compound  space group  expt.  method  remark  net moment [μB/atom]
Na2BaAs2  I4/mmm  -  HSEsol  -  0.00
MgBe3S4  I-42m  -  r2SCAN+rVV10  -  0.00
Br7Mn2Rb3  P63, hexagonal  -  DFT (r2SCAN)  the magnetic order is undecided  0.00
TaSe2 (tantalum(IV) selenide)  P6322, hexagonal  -  DFT (PBE)  -  0.00
NaPdPt  Imma  -  DFT (r2SCAN)  -  0.00
Cl2HSc  C2/m, monoclinic  -  r2SCAN+rVV10  -  0.00
Al2Se3  Pnma  -  r2SCAN+rVV10  -  0.00
GeIrO6Sr  P312, trigonal  -  DFT (r2SCAN)  the magnetic order is undecided  0.00
AuClSr  Pnma, orthorhombic  -  r2SCAN+rVV10  -  0.00
AgLuS2  R-3m, rhombohedral  -  DFT (r2SCAN)  -  0.00
AsPt5Tl  P4/mmm, tetragonal  -  DFT (r2SCAN)  -  0.00
spinel NiFe2O4  Fd-3m  saturation moment per atom = 0.329 μB (inverse spinel, 0 K)  r2SCAN+U  -  1.14
BCsH4O4  P4/n, tetragonal  -  DFT (PBE)  -  0.00
AuBr3Ce4N4  P4mm, tetragonal  -  DFT (r2SCAN)  -  0.00
BaGeHg  P63/mmc, hexagonal  -  DFT (r2SCAN)  -  0.00
RbNaMn2N4  R3  -  DFT (r2SCAN)  -  0.00